According to HSE, BN (boron nitride) [No. 187] (remark: doubtful: it includes the strain energy of another functional's geometry) has a ΔE relative to P63/mmc of -1.54 meV/atom.
According to GGA-PBEsol, Hf4MoTa5Si6 [No. 143] has a volumetric mass density of 11.87 g/cm3, a mean nearest-neighbour distance of 2.623 Å, a cell length a of 7.617 Å, a c-axis length of 5.246 Å and an average Mo-site bond length (8 nearest neighbors) of 2.646 Å.
At the PBE+U level, Mg17Eu2Ir4 [No. 121] shows a largest atomic spin magnetic moment of 6.750 μB.
At the vdW-DF-cx level, In3GaSe3S [No. 156] shows a hole effective mass (harmonic mean over directions) of 0.118 m0.